TlCoCl3 [P63/mmc], (10-10) surface, 5.9 Å film; DFT-HSE06; net magnetization 0.60 μB per atom
AlOsO4 [P2_1/c]; DFT-r2SCAN; enthalpy of formation -1.98 eV atom⁻¹
(110) AlInPd2 surface [P4/mmm], film 8.6 angstroms in thickness; DFT-r2SCAN; computed VBM–CBM gap 0.00 eV
Po2Bi2Se [R-3m], neutral selenium-on-bismuth antisite defect (Se(Bi)), 35 atoms per supercell, pure elements as reference; r2SCAN+D4 (remark: doubtful: it includes the strain energy of another functional's geometry); formation enthalpy 1.51 eV
Nb5S2 [P-1], neutral interstitial sulfur (S(i)), S-rich environment, 28 atoms per supercell; WC (remark: doubtful: it includes the strain energy of another functional's geometry); formation enthalpy -1.02 eV
CrNaK2H6 [Fm-3m]; DFT-PBEsol; lowest zone-center optical phonon frequency (negative if imaginary) 130.8 cm-1
In4Ca3Ge2 [P31m], neutral interstitial germanium (Ge(i)), periodic cell with 27 atoms; DFT-r2SCAN; largest host-atom relaxation distance 1.113 angstrom
CuMnGaSeS2 [P1]; DFT-r2SCAN (remark: not the ground state); net magnetization 0.83 μB per atom
(010) TiZr3Hf4 surface [Pmn2_1], film 12.6 angstroms in thickness; DFT-r2SCAN; computed VBM–CBM gap 0.00 eV
ilmenite-type NbLiO3 [R-3], indium substitutional on niobium (In(Nb)), 1 in every 8 substituted; AM05; total spin moment per cell 2 μB; largest on-site spin moment 0.465 μB
CaAuP [P63/mmc], As substituting for P, 1 in 8; DFT-PBEsol; substitution energy 0.14 eV
(100) Ag2BaBSe4 surface [I-42m], film 17.0 angstroms in thickness; DFT (LDA); computed VBM–CBM gap 0.00 eV
Hf4ZnMg3N8 [C2]; DFT-PBEsol (remark: doubtful: it relaxed to a cell whose proportions differ from the given one's by over 8%); hole effective mass (harmonic mean over directions) 1.546 m0; median of the energy distribution of optical transitions 6.113 eV; energy relative to the composition-weighted average of ZnHfN2 and MgHfN2 in their I-42d forms 1.039 meV per atom
Pd3InSn2 [Cmcm]; DFT-r2SCAN; mean atomic volume 20.1 Å3/atom
Ti4MnRh3 [P4/mmm], (110) surface, 4.2 Å film; DFT-PBEsol; surface formation energy 2.24 J/m2
NaCN4H3O [Pmma], 2D sheet, 2-layer; r2SCAN+D3(BJ); VBM depth below vacuum 6.93 eV
SnSi3CGe3 [Pm], phosphorus substitutional on germanium (P(Ge)) (site 3 of 6), 1 in every 12 substituted; DFT-r2SCAN; substitution energy -0.11 eV
WFeO4Cl [P4/nmm], 2D sheet, 1L; rVV10 (remark: not the ground state); cleaving energy 0.48 J/m2
MgScHf [P4/nmm]; DFT-HSE06; DOS near EF (about ±0.2 eV) 0.622 states/eV per atom
TaW2Mo4 [I4mm], (110) surface, 6.7 Å film; DFT-r2SCAN; DOS near EF (about ±0.2 eV) 0.950 states/eV per atom
AlAg7 [Pmmm], zinc substitutional on silver (Zn(Ag)) (site 3 of 4), 1 in every 28 substituted; PET-OMAD-S (machine-learned potential); substitution energy -0.17 eV
Pt3MgO6 [Cmmm], scandium substitutional on magnesium (Sc(Mg)), 1 in every 4 substituted; DFT-r2SCAN; substitution energy -1.91 eV
Rh3GeBi2 [Cmc21], (100) surface, 5.8 Å film; DFT-r2SCAN; WF 4.26 eV
Zr4NS, thin film exposing the (110) face, t_film ≈ 8 Å, surface ∥ parent {100}_tet; DFT-HSE06; WF 3.03 eV
GaCu2In [P4/mmm]; HISS; computed VBM–CBM gap 0.00 eV
(100) RuRb2Cl5Br surface [I4mm], film 7.0 angstroms in thickness; DFT-PBEsol; DOS near EF (about ±0.2 eV) 0.706 states/eV per atom; spin polarisation in the vicinity of the Fermi level -99.99 %; largest on-site spin moment 1.296 μB
MoPt [P4/mmm], (101) surface, 6.8 Å film; DFT-r2SCAN; WF 5.16 eV
MnZr6Si2 [P-62m], bismuth substitutional on silicon (Bi(Si)), 25% Bi doping; r2SCAN+rVV10; DOS near EF (about ±0.4 eV) 1.003 states/eV per atom
Ag6RbCsS4 [C2/m]; DFT-HSE06; arithmetic mean of the Voigt and Reuss shear moduli 5.10 GPa; Young's modulus (Voigt–Reuss–Hill average) 13.02 GPa; Poisson's ratio (Voigt–Reuss–Hill average) 0.277; longitudinal acoustic velocity (polycrystalline average) 1.980 km/s; transverse elastic wave velocity in the polycrystal 1.101 km/s; Debye temperature from elastic wave velocities 114.2 K
Pd2Au3Sn2 [C2/m], (010) surface, 3.5 Å film; DFT-r2SCAN; WF 4.63 eV
AlGa2PAs2 [Imm2]; DFT-r2SCAN; mean atomic volume 21.9 Å3/atom
tetragonal BiOCl [P4/nmm], neutral O vacancy, 24-atom cell, from the pure elements; MACE-MPA-0 (machine-learned potential) (remark: doubtful: it includes the strain energy of another functional's geometry); formation enthalpy 4.27 eV